Computed values

[r²SCAN+rVV10] NiAl5 (space group P4/mmm), (110) surface, 5.9 Å film: vacuum work function = 4.55 eV
[MS-PBEl] TaMo3CN(100) (space group Imm2), 8.5 Å film: vacuum work function = 3.89 eV
[r²SCAN+SOC] TaNb2W8(001) (space group C2/m), 6.9 Å film: vacuum work function = 3.82 eV
[HISS] CaAu2In2 (space group I4/mmm), (100) surface, 4.3 Å film: vacuum work function = 4.15 eV
[HSE] WRu3(100) (space group I4/mmm), 9.5 Å film: vacuum work function = 4.59 eV
[LDA] Hf2MnRh, slab model of the (110) surface, about 9 Å thick, with Ir for the outermost Mn: vacuum work function = 4.21 eV
[HISS] Ru3RhAl4(100) (space group I4/mmm), 4.2 Å film: vacuum work function = 4.74 eV
[r²SCAN] ZrTaSnSe6 (space group Cm), sheet, 1 layer (remark: doubtful): vacuum work function = 5.36 eV
[r²SCAN+rVV10] NbRu2Al (space group P4/mmm), (110) surface, 6.5 Å film: vacuum work function = 4.75 eV
[WC] Ca4Mg(001) (space group P-421c), 7.7 Å film (remark: doubtful: the k-mesh, or the interpolation on it, may be too coarse): vacuum work function = 1.66 eV
[HSE] Ir4Rh(110) (space group I4/m), 8.5 Å film: vacuum work function = 5.22 eV
[HISS] HfZr2Ru3(10-10) (space group P-3m1), 11.8 Å film: vacuum work function = 3.28 eV
[GGA-PBEsol] VW2GeSi5(110) (space group I4mm), 4.5 Å film: vacuum work function = 4.53 eV
[GGA-PBEsol] PtGeTe(100) (space group Pca21), 12.5 Å film: vacuum work function = 4.73 eV
[r²SCAN] TiNb4Ge3(101) (space group I4/mcm), 11.2 Å film: vacuum work function = 4.09 eV
[TM] Ti4VN4(001) (space group I4/m), 6.3 Å film: vacuum work function = 3.01 eV
[GGA-PBEsol] LaCo2Ga5(100) (space group Immm), 4.0 Å film: vacuum work function = 3.90 eV
[GGA-PBEsol] Co2Ga2Ge(10-10) (space group P-3m1), 10.2 Å film: vacuum work function = 4.66 eV
[LDA] SrPdSb, (11-20) film, about 9 Å thick (on the ordered crystal's own axes), with Bi for the outermost Sb: vacuum work function = 4.10 eV
[HISS] Nb8Ni(100) (space group I4/mmm), 4.8 Å film: vacuum work function = 3.70 eV
[BEEF-vdW] Zr2TiN(11-20) (space group P63/mmc), 7.9 Å film: vacuum work function = 3.33 eV
[BLYP] Ti4Co(100) (space group I4/m), 7.0 Å film: vacuum work function = 3.26 eV
[OFR2] Mg3YSc3(0001) (space group P63/m), 13.1 Å film: vacuum work function = 3.68 eV
[r²SCAN+rVV10] LaYNi2Ge4(110) (space group Amm2), 4.4 Å film: vacuum work function = 3.81 eV